[r2SCAN+rVV10] a-InGaZnO₄, reaction Zn-O + NH3 → Zn-NH2 + H-O of one molecule with one Zn-O bond, at one 1.97 Å bond picked for a low transition state, with the attacked Zn bonded to 5 O, and the leaving O to 2 Zn, 1 Ga and 1 In at angles of 91°, 104° and 148° to the bond, with the molecule beside it, before it reacts (remark: a learned potential made the glass; other bonds change too): Bader charge of the attacked Zn = 1.26 e, Bader charge of the leaving O = -1.31 e, Bader charge of the molecule's N = -1.32 e, Bader charge of the transferred H = 0.51 e